First-principles data

Formula, Space group, Case, Functional, Net spin on all the Al atoms [electrons], Net spin on all the N atoms [electrons], Net spin on all the Zr atoms [electrons]
wurtzite AlN, P6_3mc, "Zr_Al-V_Al complex, charge state -1, total spin 1/2, approximate point group C1", DD-PBE0 on HSE06 geometries, 0.01, 0.99, 0.00